Simulation summary

## PtSn$_2$Se$_6$ [P$\bar{3}$1m], $\mathrm{Sb_{Se}}$, substitution level 1/18
r2SCAN+rVV10 results
a-axis length: 6.610 Å
c-axis length: 5.901 Å
average distance from the dopant site to its 3 nearest neighbors: 2.825 Å
per-atom volume change ΔV/V$_0$: -1.784 %

## NiMn$_2$Cr [Fm$\bar{3}$m]
DFT (r2SCAN) results
remark: doubtful: the run may have ended in a false, metastable or unconverged electronic or spin state
magnetization M: 3.01 Bohr magnetons per atom

## AgRb$_5$As$_2$ [R$\bar{3}$m], $\mathrm{Sn_{As}}$, substitution level 1/8
AM05 results
calculated energy of the lowest unoccupied state relative to the highest occupied state: 0.000 eV

## BeAg2I4 [I-42m], (101) surface, 11.2 Å film
DFT (LDA) results
electron affinity (EA): 3.63 eV

## ZnSr$_2$PAs [Cmc2$_1$], (110) surface, 16.3 Å slab
HISS results
calculated band gap: 1.47 eV

## AlSc$_2$Ag$_3$O$_6$ [C2/m]
DFT (r2SCAN) results
mean atomic volume: 12.8 A^3/atom

## Ga$_4$NiPd$_2$Ca [R$\bar{3}$m]
DFT (r2SCAN) results
heat of formation: -0.55 eV atom⁻¹

## CoTaTe$_2$ [P2$_1$/c], $\mathrm{Se_{Te}}$ (5-fold site), substitution level 1/16
r2SCAN+rVV10 results
electronic DOS in a window of about ±0.4 eV centered on the Fermi energy: 0.633 states/eV per atom